Compound, Space group, Case, Method, Result
GdMg2Au, Cmcm, (041) surface, r2SCAN, surface energy per unit area 1.03 J/m2
Al7Ag8SbO16, P1, -, r2SCANh, calculated band gap E_g 2.32 eV
Al2Mn2Ge, C2/m, -, r2SCAN, maximum local magnetic moment 2.85 μ_B; magnetization 0.00 T; abs((N_↑ − N_↓)/(N_↑ + N_↓)) at E_F 0.00 %; energetic preference for ferromagnetism over the lowest-lying alternative ordering -8 meV per magnetic atom
Heusler AlTaCo2, -, -, r2SCAN, minimum swap energy ΔE_swap over pairs of unlike atoms 1.81 eV
AlBi15Gd16O48, R3, -, r2SCAN, calculated density 8.61 g cm⁻³; energy above the lowest-energy combination of other phases 107 meV/atom; cohesive energy of the solid 5.47 eV atom⁻¹
aluminum antimonate, Pbcn, -, G0W0 with the Bethe-Salpeter equation (from r2SCAN), calculated optical energy gap from BSE on top of G0W0 3.90 eV; lowest direct excitonic transition energy from G₀W₀ and the Bethe–Salpeter equation 3.90 eV; calculated exciton binding energy included in the optical gap 0.28 eV
(013) FeTaGe surface, Pnma, nonmagnetic calculation, PBEsol, E_vac − E_F 4.53 eV
In2SeS2, I41md, -, QSGW with the vertex, E_g (QSGW with vertex corrections) 3.43 eV; minimum direct band gap from QSGW with vertex corrections 3.43 eV